{"compound": "γ′-tetracobalt nitride", "method": "optB86b-vdW", "E_f [eV/atom]": 0.02}
{"compound": "Cu2 Mn1 Ni1", "space_group": "No. 139", "method": "vdW-DF-cx", "remark": "doubtful: it includes the strain energy of another functional's geometry", "E_f [eV/atom]": 0.04}
{"compound": "InAl2N3", "space_group": "P3m1", "system": "at 3 GPa", "method": "DSH", "theoretical direct band gap [eV]": 2.735}
{"compound": "Ca2 F6 Hg1", "space_group": "No. 71", "system": "biaxially strained by +2.4% in the (001) plane", "method": "DFT-PBEsol", "average volume per atom [Å3/atom]": 13.9}
{"compound": "Ba3 Ge1 O9 Sn2", "space_group": "No. 164", "method": "SevenNet-0 (machine-learned potential)", "lowest zone-center optical phonon frequency (negative if imaginary) [cm^-1]": 99.99}
{"compound": "CaPd2As3P", "space_group": "Imm2", "method": "PBEsol+DMFT", "highest long-lived on-site d-electron moment in the paramagnetic (PM) phase [Bohr magnetons]": 0.010, "largest equal-time local magnetic moment of any d shell [Bohr magnetons]": 0.704, "quasiparticle mass renormalisation": 1.017}
{"compound": "Br6 Cd1 In1 V1", "space_group": "No. 149", "method": "DFT-HSE06", "lowest zone-center optical phonon frequency (negative if imaginary) [cm^-1]": 26.02}
{"compound": "calcium indium oxide", "space_group": "No. 11", "method": "DFT-r2SCAN", "lattice parameter a [angstrom]": 6.279, "lattice parameter b [angstrom]": 4.299, "lattice parameter c [angstrom]": 7.359, "density ρ [g/cm^3]": 5.607, "nearest-neighbor distance averaged over all atoms [angstrom]": 2.151, "β (conventional cell) [degrees]": 95.84}
{"compound": "As1 B2 P1", "space_group": "No. 115", "method": "PET-OMAD-S (machine-learned potential)", "v_t (polycrystal) [km s⁻¹]": 5.314, "elastic Debye temperature θ_D [K]": 749.6}
{"compound": "Fe2 Ga3 Mn1", "space_group": "No. 65", "method": "MACE-MPA-0 (machine-learned potential)", "Voigt–Reuss–Hill shear modulus [GPa]": 51.37, "modulus of elasticity (Hill average) [GPa]": 136.4, "Poisson's ratio (Hill)": 0.328, "aggregate compressional wave velocity V_P [km s⁻¹]": 5.054, "v_t (polycrystal) [km s⁻¹]": 2.559, "elastic Debye temperature θ_D [K]": 360.9}
{"compound": "In2 Pb1 Sn1", "space_group": "No. 119", "system": "+2% uniaxial strain parallel to [010]", "method": "DFT-PBEsol", "remark": "without LO-TO splitting", "highest optical phonon frequency at Γ [cm^-1]": 104}
{"compound": "Li2 Nb2 S1 Se3", "space_group": "No. 156", "system": "-1.5% uniaxial strain parallel to [11-20]", "method": "DFT-HSE06", "mean transverse normal strain [%]": 0.333}
{"compound": "Al1 Cl1 S1", "space_group": "No. 156", "system": "+1.5% uniaxial strain parallel to [1-100]", "method": "rVV10", "theoretical VBM–CBM gap [eV]": 3.45}
{"compound": "Ga1 Mg1 Pt2", "space_group": "No. 123", "method": "BLYP", "theoretical VBM–CBM gap [eV]": 0.00}
{"compound": "χ-WCo₃", "system": "biaxially strained by +3% in the (10-10) plane", "method": "optB88-vdW", "net magnetic moment μ [μB per atom]": 0.23}
{"compound": "S1 Sb2 Zr2", "space_group": "No. 139", "method": "DFT-PBEsol", "average volume per atom [Å3/atom]": 35.8}
{"compound": "BaCa2PAs", "space_group": "P4mm", "method": "DFT-HSE06", "electron band mass [m₀]": 0.31}
{"compound": "Ba2AuCu", "space_group": "R3m", "system": "+1.2% uniaxial strain along [1-100]", "method": "DFT-PBEsol", "remark": "without LO-TO splitting", "highest optical phonon frequency at Γ [cm^-1]": 146}
{"compound": "Mo2 Ni6 Ru3 W1", "space_group": "No. 12", "system": "biaxially strained by -2.4% in the (001) plane", "method": "DFT-HSE06", "average volume per atom [Å3/atom]": 11.9}
{"compound": "Ge1 Li2 Se1 Te1", "space_group": "No. 11", "method": "DFT-PBEsol", "average volume per atom [Å3/atom]": 22.4}
{"compound": "In2 Pd1 Sn1", "space_group": "No. 65", "method": "optB88-vdW", "theoretical VBM–CBM gap [eV]": 0.00}
{"compound": "GST-124", "space_group": "No. 160", "method": "vdW-DF3-opt2", "lowest zone-center optical phonon frequency (negative if imaginary) [cm^-1]": 26.05}
{"compound": "Ag1 Li3 O6 Sn2", "space_group": "No. 4", "method": "DFT-PBEsol", "remark": "doubtful", "harmonic average of the effective mass of holes over crystal directions [m₀]": 5.119}
{"compound": "CaSnTe2", "space_group": "P4/mmm", "system": "-1.5% biaxial strain in the (001) plane", "method": "DFT-r2SCAN", "lattice parameter a [angstrom]": 4.451, "lattice parameter c [angstrom]": 6.404, "density ρ [g/cm^3]": 5.418, "nearest-neighbor distance averaged over all atoms [angstrom]": 3.148, "shortest bond length from Ca to its first coordination sphere [angstrom]": 3.148, "maximum distance from Ca to its first-shell neighbors [angstrom]": 3.202}